HISS predicts that V_O near the interface of m-ZrO2 (001) over amorphous SiO2 (site 0.8 Å inside monoclinic ZrO2, counted from interface 2, coordinated to 2 Zr) (remark: one site in one model; shallow levels aren't counted) has a preferred charge state with E_F at the top of the valence band of monoclinic ZrO2 of 2 e and a q_stable (E_F at CBM of m-ZrO2) of -1 e.